DFT results

| Crystal | Space group | System | Functional | Result |
|---|---|---|---|---|
| CsCl-type TiRu | - | spin-orbit: if heavy | r2SCAN meta-GGA | r2SCAN electron-phonon resistivity at room temperature in the lowest-resistivity direction, including any SOC correction 5.27 micro-ohm cm; ρ_max/ρ_min over directions (r2SCAN, SOC-corrected where applicable) 1.00; phonon contribution to the resistivity at 77 K from Ziman's formula with the r2SCAN functional and any spin-orbit coupling (SOC) correction 0.47 micro-ohm cm; temperature coefficient of the phonon-limited resistivity at room temperature 0.398 % per K; r2SCAN Drude scattering time τ of electrons at room temperature, including any SOC correction 41.6 fs; ωp (r2SCAN + SOC correction, if any) 4.73 eV |
| ScAg2 | I4/mmm | - | r2SCAN meta-GGA | r2SCAN electron-phonon resistivity at room temperature in the lowest-resistivity direction, including any SOC correction 8.95 micro-ohm cm |
| Mn5Si3-type Ti5Si3 | - | - | r2SCAN meta-GGA | r2SCAN electron-phonon resistivity at room temperature in the lowest-resistivity direction, including any SOC correction 30.69 micro-ohm cm |
| Sc2O | Fd-3m | spin-orbit: if heavy | r2SCAN meta-GGA | r2SCAN electron-phonon resistivity at room temperature in the lowest-resistivity direction, including any SOC correction 79.91 micro-ohm cm; ρ_max/ρ_min over directions (r2SCAN, SOC-corrected where applicable) 1.00; phonon contribution to the resistivity at 77 K from Ziman's formula with the r2SCAN functional and any spin-orbit coupling (SOC) correction 7.65 micro-ohm cm; d ln ρe-ph/dT at room temperature (r2SCAN, SOC-corrected where applicable) 0.400 % per K; r2SCAN Drude scattering time τ of electrons at room temperature, including any SOC correction 12.6 fs; ωp (r2SCAN + SOC correction, if any) 2.20 eV |
| CaY | R-3m | - | r2SCAN meta-GGA | r2SCAN electron-phonon resistivity at room temperature in the lowest-resistivity direction, including any SOC correction 78.24 micro-ohm cm |
| antiperovskite Ni3InN | - | - | r2SCAN meta-GGA | r2SCAN electron-phonon resistivity at room temperature in the lowest-resistivity direction, including any SOC correction 25.55 micro-ohm cm |
| YB12 | Fm-3m | - | r2SCAN meta-GGA | r2SCAN electron-phonon resistivity at room temperature in the lowest-resistivity direction, including any SOC correction 8.87 micro-ohm cm |
| Cu8Be | I4/mmm | - | r2SCAN meta-GGA | r2SCAN electron-phonon resistivity at room temperature in the lowest-resistivity direction, including any SOC correction 3.12 micro-ohm cm |